Calculated properties

Calculations on Mg2MnHf3Ir6 (space group Immm) with PET-OMat-S (machine-learned potential) yield a volume of 16.2 Å³ per atom. Calculations on WMo3C4 (space group P-6m2) with BEEF-vdW yield a density of states within about 0.2 eV of the Fermi level of 0.215 states/eV per atom. Calculations on Y2GeS (space group R-3m) with HSE06 yield a volume of 23.5 Å³ per atom. Calculations on CaIrZn (space group Imma) with PET-OMAD-S (machine-learned potential) yield a volume of 17.4 Å³ per atom.